First-principles data

An ordered monolayer of the aminosilane C22H49NSi (O-H* + R-SiMe2(NMe2) → O-SiMe2R* + HNMe2, R = octadecyl) on hydroxylated α-Al2O3(0001), with 15.3 bridging OH per nm² (3.41 molecules per nm², 2 per cell) was studied in r2SCAN+rVV10 on rev-vdW-DF2 geometries (remark: not checked against measurements), where its reaction energy per molecule (from the uncoated surface and the gas, negative if favourable) equals -0.83 eV.

Ni-site Ti in Ni2Si (dinickel silicide) (space group Pnma) (Ni 4c site with nearest-neighbor Si at 2.29 Å) was studied in LAK + defect scattering theory (remark: not checked against measurements), where its residual resistivity in the dilute limit (averaged over directions) equals 42.7 μΩ cm per at.%.

Within PBEsol ΔSCF on r2SCAN+rVV10 geometries, a C atom (in C6H17HfN2Se; bonded to 3 H and C; one of 2 alike) of the adsorbed product of the step O-Hf(NEtMe)3* + H2Se → O-Hf(NEtMe)2(SeH)* + HNEtMe (earlier: Hf(NEtMe)4 binds at O-H and loses NEtMe as HNEtMe) on (101)-oriented α-cristobalite SiO2 with a single-silanol surface concentration of 4.9 × 10¹⁴ cm⁻² (θ = 0.61 nm⁻²) (remark: its lab check passed, but had no case like this; the product may have lower forms) is found to have a core-level C 1s binding energy (from the vacuum level of the adsorbate-free surface, calibrated to one measured line) of 289.69 eV.

Within scalar-relativistic r2SCAN, an isolated Tc⁰–Sn⁰ atom pair (lowest-lying electronic state obtained) is found to have a highest occupied orbital energy (0.8 Å apart) of -4.72 eV, a highest occupied orbital energy (0.9 Å apart) of -4.89 eV, a highest occupied orbital energy (1 Å apart) of -4.77 eV, a highest occupied orbital energy (1.1 Å apart) of -4.46 eV, a highest occupied orbital energy (1.2 Å apart) of -4.25 eV and a highest occupied orbital energy (1.3 Å apart) of -4.15 eV.

freestanding monolayer h-BN with Sn substituted at the N site was studied in r2SCAN+rVV10 (remark: depends on the cell's size; a lower bound, as the guest's own compounds aren't counted; not checked against measurements), where its formation energy when neutral (B-rich, with Sn from α-Sn) equals 5.91 eV and its formation energy when neutral (N-rich, with Sn from α-Sn) equals 8.59 eV.

Within PBEsol + non-self-consistent spin-orbit coupling on rescaled r2SCAN geometries, a free-standing wire, 0.63 nm across and running along [001], of MoSi2 (moly disilicide) (space group I4/mmm) (18-atom Mo6Si12 repeat unit) is found to have a density of states at the Fermi level of 0.877 states/(eV atom).

Within DFT-HSE06, La on Zr's site in a stack of orthorhombic Hf0.5Zr0.5O2 between W(001) electrodes with 6.0 more O per nm² (distance 2.7 Å to the electrode's outermost atomic plane, interface 1, bonds to 7 O, 7.5×10¹³ cm⁻²) (remark: one site in one model; includes a wider rearrangement of the stack; a hybrid's energy for a metal is a doubtful reference; not checked against measurements) is found to have a formation energy at the electrode's Fermi level (against double hcp La and hcp Zr) of -0.91 eV.

gaseous SnMeBr3 (name: tribromo(methyl)tin) was studied in PBE0-D3(BJ)//ωB97X-D3(BJ) (remark: not checked against measurements), where its vertical ionization energy equals 10.13 eV, its adiabatic ionization energy equals 9.66 eV, its vertical electron affinity equals 0.73 eV, its adiabatic electron affinity equals 2.00 eV and its anion vertical detachment energy equals 3.07 eV.

gaseous SiOBr (name: bromooxosilicon) was studied in ωB97M-V//ωB97X-D3(BJ) (remark: not checked against measurements), where its vertical ionization energy equals 9.95 eV, its vertical electron affinity equals 2.74 eV, its adiabatic electron affinity equals 3.33 eV and its anion vertical detachment energy equals 3.75 eV.

SiH2CH3* dissociation into CH3* and SiH2* on W(110) was studied in non-spin-polarized r2SCAN+rVV10//rev-vdW-DF2 in VASP (remark: the same calculation in rev-vdW-DF2 missed its lab check; these minima needn't be the lowest), where its forward barrier from the local minimum just before the transition state equals 0.319 eV and its reverse barrier from the local minimum just after the transition state equals 0.911 eV.

the gas-phase reaction Te(iPr)2 → TeH(iPr) + propene was studied in PBE0-D3(BJ) (remark: not checked against measurements), where its reaction enthalpy at 298 K equals 99.8 kJ/mol and its reaction entropy at 298 K and 1 bar equals 189 J/(mol K).

Al (aluminium) (space group Fm-3m) (under uniaxial tension along [100], all other stress components relaxed) was studied in DFT-r2SCAN (remark: past the first instability in r2SCAN), where its distance between the Al-Al neighbours that the load stretches most (at 35% tensile strain) equals 3.299 Å and its distance between the Al-Al neighbours that the load stretches most (at 37.5% tensile strain) equals 3.338 Å.

the gas-phase dissociation Mo(CO)4(PMe3) → Mo(CO)3(PMe3) + CO was studied in B2GP-PLYP-D3(BJ)//ωB97X-D3(BJ) (remark: not checked against measurements), where its bond dissociation energy at 0 K equals 1.75 eV.

Within DFT-r2SCAN, 4H-SiC (P63mc) doped with arsenic to 3.0×10²¹ cm⁻³ (6.25% of the carbon sites) (dopants: neutral and periodic, site: hexagonal, neighbors: 4 Si, lattice: undoped r2SCAN, site symmetry: 3m, SOC: off) (remark: not checked against measurements; another form is close in energy, and other methods may prefer it; its carriers are neither clearly free nor bound; the valence band edge is ill-defined) is found to have a shift on doping of the lowest level into which the valence band edge splits of -0.382 eV, a spectral weight of the lowest level into which the valence band edge splits of 49 %, a shift on doping of the second-lowest level into which the valence band edge splits of 0.727 eV and a spectral weight of the second-lowest level into which the valence band edge splits of 44 %.

Within DFT (LDA), perovskite LaScO3 (stress-free, space group Pnma, pseudocubic axes a ≤ b ≤ c) (remark: not checked against measurements) is found to have a mean bond angle at the anions that join octahedra of 148.4 degrees and a largest deviation of a cell angle from 90° of 1.2 degrees.

a vacuum-separated ZrO2 (010) slab containing 6 cation planes and constructed from the non-centrosymmetric orthorhombic structure (space group Pca2_1) (top and bottom surfaces each with 2 NH replacing oxygen per 27 Å² cell, polar direction c) was studied in one-shot HSE06 on r2SCAN+rVV10 orbitals and geometries (remark: not checked against measurements; sensitive to the arrangement of H; the k-mesh can miss a band edge), where its electron affinity (from the bulk band edge, mean of both faces) equals 1.33 eV.